Simulation summary

HfSn₂SiO₈ (space group C2) / MACE-MPA-0+D3(BJ) (machine-learned potential) (remark: without LO-TO splitting) / highest phonon wavenumber at q = 0 (without LO–TO splitting) 925 cm^-1